## hydroxylated monoclinic HfO2(-111), with 2.3 terminal OH and 2.3 bridging OH per nm², inhibitor layer of aniline (bound by aniline + OH* → C6H6N* + H2O), 1.31 nm² cell
rev-vdW-DF2//r2SCAN+rVV10 results
remark: r2SCAN+rVV10 missed its lab check on layers' densities and losses
reaction energy per added molecule from 0 to 0.8 per nm²: 0.24 eV

## bare Cu(100), RuO4 adsorbed, 1.01 nm² cell
r2SCAN+rVV10 results
minimum O(molecule)–Cu(surface) distance: 1.92 angstrom
minimum Ru(molecule)–Cu(surface) distance: 2.80 angstrom
maximum relative elongation of the molecule's Ru–O bonds on adsorption: 15 %
total Bader charge of the adsorbed molecule: -1.80 e

## clean TiN(100), reaction Mn(iPr-amd)2 → Mn(iPr-amd)* + iPr-amd* (Mn(iPr-amd)2 = bis(N,N'-diisopropylacetamidinato)manganese) at a full inhibitor layer of aniline (bound by aniline → C6H6N* + ½ H2; 4.5 per nm²), less one molecule per cell,, 10 Pa gas pressure, 1.78 nm² cell
transition-state theory on optB88-vdW//r2SCAN+rVV10 results
remark: not checked against measurements; a surface atom is drawn up, over an unknown barrier; from a constrained structure, not a true saddle; the top may be a constrained point on the way into the layer; with estimated vibrations
log10 of the forward rate constant from the adsorbed state (s⁻¹) at 250 °C: -33.8

## methylated amorphous SiO2 as a model for SiOCH, with 2.8 Si–CH3 nm⁻² and 1.4 OH nm⁻², reaction O-H* + Si(NCO)4 → O-Si(NCO)3* + HNCO, 10 Pa gas pressure, 1.45 nm² cell
transition-state theory on r2SCAN+rVV10 results
remark: this method missed its lab check on sticking probabilities; one patch of a glass that a learned potential made; the slab may have a lower form
log10 of the net turnover frequency in s⁻¹ at 150 °C, neglecting competing reactions: -9.0
log10 of the net turnover frequency in s⁻¹ at 250 °C, neglecting competing reactions: -7.8
log10 of the net turnover frequency in s⁻¹ at 350 °C, neglecting competing reactions: -7.0
log10 of the net turnover frequency in s⁻¹ at 450 °C, neglecting competing reactions: -6.4

## Ru (0001), bare, reaction SiC4H10* + SiC4H9* + H* → Si2C4H11* + C4H9* at a full inhibitor layer of butylsilane (bound by SiH3(nBu) → SiC4H10* + H2; 6.3 per nm²), surface cell area 1.57 nm²
RPBE//r2SCAN+rVV10 results
remark: r2SCAN+rVV10 missed its lab check on layers' densities and losses; the products may lie far above their lowest places
ΔE_rxn (adsorbed products): 2.32 eV

## W (110), bare, reaction Hf(NMe2)4 → Hf(NMe2)3* + NMe2* (Hf(NMe2)4 = tetrakis(dimethylamido)hafnium) at a full inhibitor layer of aniline (bound by aniline → C6H6N* + ½ H2; 2.7 per nm²), surface cell area 1.48 nm²
r2SCAN+rVV10 results
remark: not checked against measurements; the inhibitors move aside, over an unknown barrier
ΔE‡ relative to the separated reactants: 0.53 eV
reaction barrier from the adsorbed state: 1.51 eV
ETS(inhibited) − ETS(uninhibited), each at its best site: 4.12 eV
energy change of reaction from isolated reactants to adsorbed products: -0.54 eV